Computed values

trigonal ZnMg$_3$S$_2$Se$_2$ (P3m1, No. 156); MACE-MPA-0 (machine-learned potential); energy of formation -1.2 eV/atom
tetragonal Sn$_2$LaKO$_6$ (P4/mmm, No. 123); vdW-DF-cx (remark: doubtful: it includes the strain energy of another functional's geometry); energy of formation -2.3 eV/atom
HfNbTi2O8 (Cmmm); PBEsol; energy of formation -3.1 eV/atom
rhombohedral SnMg$_4$O$_5$ (R$\bar{3}$m, No. 166); r2SCAN (remark: doubtful: it includes the strain energy of another functional's geometry); energy of formation -2.4 eV/atom